DFT results

LiSn₂As₂ (space group R3̄m, rhombohedral) was studied in GGA-PBEsol, where its density of states within about 0.2 eV of the Fermi energy equals 0.302 states/eV per atom.

Within GGA-PBEsol, Li₂CuAgGa₄S₈ (space group Amm2, orthorhombic) (remark: doubtful) is found to have a harmonic average of the effective mass of holes over crystal directions of 0.736 mₑ.

Within GGA-PBE, a SrSi₂(112̄0) slab (space group P3̄m1, trigonal) (4.0 Å film) (remark: doubtful: it includes the strain energy of another functional's geometry) is found to have a surface energy per unit area of 0.69 J/m^2.

Al₂SSe (space group P6̄m2, hexagonal) was studied in r2SCAN+D4, where its cell volume per atom equals 23.5 Å^3/atom.